compound  symmetry  method  volume per atom [Å³/atom]
Hg5SSe2Te2  R3m  DFT-PBEsol  30